Calculated properties

r2SCAN meta-GGA run on Al3ZnNb12 [Pmmm] finished: avg. Im ε_inter for λ from 800 to 2500 nm = 50
r2SCAN+rVV10 run on Ba2GdAg5Se6 [C2/m] finished: density-of-states mass of conduction electrons = 0.83 m_e, conduction band effective density of states Nc at 300 K = 1.9e+19 cm⁻³, E(next same-spin CB) − E(lowest CB) = 0.28 eV, effective mass (holes) = 0.77 m_e, valence band DOS mass = 0.86 m_e, valence band effective density of states Nv at 300 K = 2e+19 cm⁻³
r2SCAN meta-GGA run on NbNiRhPt [I-4m2] finished: avg. Im ε_inter for λ from 800 to 2500 nm = 36
r2SCAN meta-GGA run on In2Au [C2/m] finished: ratio of absorption cross-section to particle volume for a small sphere suspended in water at wavelengths of 400 to 700 nm = 8.6 μm²/μm³, ratio of absorption cross-section to particle volume for a small sphere suspended in water at wavelengths of 700 to 1350 nm = 3.2 μm²/μm³
r2SCAN+SOC run on C15H11Br2N3Zn [C2/c] finished: spin splitting of the valence band = 0.00 meV, α (VB spin splitting) = 0.00 eV Å, spin splitting ΔCB = 0.00 meV, conduction-band spin-splitting constant α = 0.00 eV Å
r2SCAN meta-GGA run on KCa(CO3)F [P-6m2] finished: elastic shear modulus = 31.3 GPa, tensile modulus = 79.9 GPa, Poisson's ratio = 0.28, density = 2.64 g cm⁻³, modulus of hydrostatic compression = 59.5 GPa, elastic anisotropy index Aᵁ = 0.45
r2SCAN meta-GGA run on ZnAu2AgSr [I-4m2] finished: ratio of absorption cross-section to particle volume for a small sphere suspended in water at wavelengths of 400 to 700 nm = 32 μm²/μm³, ratio of absorption cross-section to particle volume for a small sphere suspended in water at wavelengths of 700 to 1350 nm = 4.3 μm²/μm³
r2SCAN meta-GGA run on ZnNi4Mn [C2/m] finished: N(EF) = 0.71 per eV per atom
r2SCAN+rVV10 run on MgLi3K3Br8 [R-3m] finished: magnitude of the Li quadrupole coupling constant = 0.017 MHz, highest nuclear quadrupole resonance frequency of lithium = 0.008 MHz, main component Vzz of the EFG tensor at Mg = 0.21 ×10²¹ V/m², quadrupole asymmetry parameter for magnesium = 0.00, magnitude of the Mg quadrupole coupling constant = 1.03 MHz, highest nuclear quadrupole resonance frequency of magnesium = 0.310 MHz
r2SCAN meta-GGA run on BiCo6Sc12 [Im-3] finished: density of states at the Fermi energy including spin-orbit interaction = 0.39 per eV per atom
r2SCAN meta-GGA run on GaPOSe3 [P1] finished: effective electron mass at 19° to the a* axis = 0.58 m_e, effective mass mn* for electrons 17° away from the c axis = 1.1 m_e, electron mass 23° off the [011] direction = 2.6 m_e
r2SCAN meta-GGA run on Y2RhIr [P4/mmm] finished: density of states at the Fermi energy including spin-orbit interaction = 0.43 per eV per atom, cohesive energy with SOC = 5.82 eV/atom